First-principles data

With PW6B95-D3(BJ)//ωB97X-D3(BJ), we obtain for an intermediate of the gas-phase ligand exchange ScCl3 + BBr3 → ScBrCl2 + BBr2Cl (singlet, with both the old and the new bonds, off the path) (remark: not checked against measurements) an enthalpy at 298 K relative to the separated reactants of -76.4 kJ/mol.
Calculations on the product adduct in the gas-phase ligand-exchange reaction of MoO₂I₂ with TiCl₄ to give MoO₂ClI and TiCl₃I (singlet state) with ωB97M-V//ωB97X-D3(BJ) (remark: not checked against measurements) yield an enthalpy at 298 K relative to the separated reactants of 11.7 kJ/mol.
Calculations on the product complex for the gas-phase protonolysis reaction MoH(O)₂Cl + H₂ → MoH₂(O)₂ + HCl (singlet state) with PBE0-D3(BJ)//ωB97X-D3(BJ) (remark: not checked against measurements) yield an enthalpy at 298 K relative to the separated reactants of 107.8 kJ/mol.
Calculations on the gas-phase adduct of Sn(CH₃)₂F₂ with HF preceding protonolysis to Sn(CH₃)F₃ and CH₄ (singlet state) with r²SCAN-D4//ωB97X-D3(BJ) (remark: not checked against measurements) yield an enthalpy at 298 K relative to the separated reactants of -43.0 kJ/mol.
Calculations on the reactant complex of the gas-phase protolysis Al(CH3O)(CH3)Cl + CH3OH → Al(CH3O)2Cl + CH4 (singlet) with r²SCAN-D4//ωB97X-D3(BJ) (remark: not checked against measurements) yield an enthalpy at 298 K relative to the separated reactants of -97.8 kJ/mol.
With PW6B95-D3(BJ)//ωB97X-D3(BJ), we obtain for the pre-reaction complex of the gas-phase ligand exchange Mo(CH₃)₃F₃ + Al(CH₃)₃ → Mo(CH₃)₄F₂ + Al(CH₃)₂F (singlet state) (remark: not checked against measurements) an enthalpy at 298 K relative to the separated reactants of -67.8 kJ/mol.
With ωB97M-V//ωB97X-D3(BJ), we obtain for the reactant complex of the gas-phase abstraction Ni(Me-amd)2 + H → Ni(CH3NC(CH3)NCH2)(Me-amd) + H2 (doublet; Me-amd: N,N'-dimethylacetamidinate) (remark: not checked against measurements) an enthalpy at 298 K relative to the separated reactants of -104.9 kJ/mol.
Calculations on the product adduct in the gas-phase ligand-exchange reaction of Al(C₂H₅)Cl₂ with Zn(C₂H₅)₂ to give Al(C₂H₅)₂Cl and Zn(C₂H₅)Cl (singlet state) with ωB97M-V//ωB97X-D3(BJ) (remark: not checked against measurements) yield an enthalpy at 298 K relative to the separated reactants of -116.9 kJ/mol.
With PW6B95-D3(BJ)//ωB97X-D3(BJ), we obtain for the reactant complex of the gas-phase reaction Ru(dmpd)2 + C6H5OH → Ru(OC6H5)(dmpd) + Hdmpd (singlet; second reactant: a molecular model of a phenolic hydroxyl; surface modeled: an oxidised carbon mask, or a resist; Hdmpd: 2,4-dimethyl-1,3-pentadiene, dmpd: 2,4-dimethylpentadienyl) (remark: not checked against measurements) an enthalpy at 298 K relative to the separated reactants of -33.7 kJ/mol.
Calculations on the reactant complex of the gas-phase insertion Co(tmeda)Cl2 + SiF2 → Co(SiClF2)(tmeda)Cl (quartet; tmeda: tetramethylethylenediamine) with ωB97M-V//ωB97X-D3(BJ) (remark: not checked against measurements) yield an enthalpy at 298 K relative to the separated reactants of -55.0 kJ/mol.
Calculations on the product complex of the gas-phase ligand exchange Zr(N(CH3)2)4 + SiH2Cl2 → Zr(N(CH3)2)3Cl + SiH2ClN(CH3)2 (singlet) with PW6B95-D3(BJ)//ωB97X-D3(BJ) (remark: not checked against measurements) yield an enthalpy at 298 K relative to the separated reactants of -145.8 kJ/mol.
With ωB97M-V//ωB97X-D3(BJ), we obtain for the gas-phase adduct of Al(CH₃)₂Cl with CH₃SH preceding protonolysis to Al(CH₃S)(CH₃)₂ and HCl (singlet state) (remark: not checked against measurements) an enthalpy at 298 K relative to the separated reactants of -68.4 kJ/mol.
Calculations on an intermediate minimum on the potential energy surface for the gas-phase ligand exchange NbI₅ + BCl₃ → NbClI₄ + BCl₂I (spin singlet, original and newly formed bonds coexisting) with r²SCAN-D4//ωB97X-D3(BJ) (remark: not checked against measurements) yield an enthalpy at 298 K relative to the separated reactants of 17.5 kJ/mol.
With r²SCAN-D4//ωB97X-D3(BJ), we obtain for an intermediate minimum on the potential energy surface for the gas-phase ligand exchange Ti(CH₃)Cl₃ + Zn(C₂H₅)₂ → Ti(C₂H₅)Cl₃ + Zn(C₂H₅)(CH₃) (singlet, whose only reacting bonds are the old Ti-C and the new Ti-C, off the path) (remark: not checked against measurements) an enthalpy at 298 K relative to the separated reactants of -38.4 kJ/mol.
Calculations on the pre-reaction complex of the gas-phase ligand exchange HfH₂I₂ + SiH₄ → HfH₃I + SiH₃I (singlet state) with PBE0-D3(BJ)//ωB97X-D3(BJ) (remark: not checked against measurements) yield an enthalpy at 298 K relative to the separated reactants of -44.4 kJ/mol.
With PW6B95-D3(BJ)//ωB97X-D3(BJ), we obtain for the pre-reactive complex of the gas-phase protonolysis reaction Sc(N(CH₃)₂)3 + CH₃OH -> Sc(N(CH₃)₂)2(CH₃O) + HN(CH₃)₂ (singlet state) (remark: not checked against measurements) an enthalpy at 298 K relative to the separated reactants of -88.7 kJ/mol.
Calculations on the product complex of the gas-phase ligand exchange Hf(N(CH3)2)4 + Si2H6 → HfH(N(CH3)2)3 + CH3N(CH3)SiH2SiH3 (singlet state) with PBE0-D3(BJ)//ωB97X-D3(BJ) (remark: not checked against measurements) yield an enthalpy at 298 K relative to the separated reactants of -3.6 kJ/mol.
With PW6B95-D3(BJ)//ωB97X-D3(BJ), we obtain for the pre-reaction complex of the gas-phase oxidative addition MoCl₄ + H₂S → MoH(SH)Cl₄ (triplet multiplicity) (remark: not checked against measurements) an enthalpy at 298 K relative to the separated reactants of -45.1 kJ/mol.
With PW6B95-D3(BJ)//ωB97X-D3(BJ), we obtain for the gas-phase adduct of TaCl₂F₃ with HCl preceding protonolysis to TaCl₃F₂ and HF (singlet state) (remark: not checked against measurements) an enthalpy at 298 K relative to the separated reactants of -20.0 kJ/mol.
Calculations on an intermediate minimum on the potential energy surface for the gas-phase ligand exchange AlF₃ + Ga(CH₃)₃ → Al(CH₃)F₂ + Ga(CH₃)₂F (spin singlet, original and newly formed bonds coexisting) with PBE0-D3(BJ)//ωB97X-D3(BJ) (remark: not checked against measurements) yield an enthalpy at 298 K relative to the separated reactants of -118.5 kJ/mol.
With PW6B95-D3(BJ)//ωB97X-D3(BJ), we obtain for the reactant complex of the gas-phase protolysis Rh(Me-amd)(CO)2 + HBr → RhBr(CO)2 + HMe-amd (singlet; HMe-amd: N,N'-dimethylacetamidine, Me-amd: N,N'-dimethylacetamidinate) (remark: not checked against measurements) an enthalpy at 298 K relative to the separated reactants of -32.0 kJ/mol.
With PBE0-D3(BJ)//ωB97X-D3(BJ), we obtain for the product complex of the gas-phase protolysis Mo(N(CH3)2)4 + HCOOH → Mo(N(CH3)2)3(HCOO) + HN(CH3)2 (singlet) (remark: not checked against measurements) an enthalpy at 298 K relative to the separated reactants of -89.6 kJ/mol.
With PW6B95-D3(BJ)//ωB97X-D3(BJ), we obtain for the product complex of the gas-phase protolysis NbCp(CO)4 + HCOOH → Nb(HCOO)(CO)4 + CpH (singlet state) (remark: not checked against measurements) an enthalpy at 298 K relative to the separated reactants of 92.5 kJ/mol.
With PW6B95-D3(BJ)//ωB97X-D3(BJ), we obtain for the product complex of the gas-phase ligand exchange Ti(N(CH3)2)2Cl2 + AlCl3 → Ti(N(CH3)2)Cl3 + Al(N(CH3)2)Cl2 (singlet) (remark: not checked against measurements) an enthalpy at 298 K relative to the separated reactants of -158.0 kJ/mol.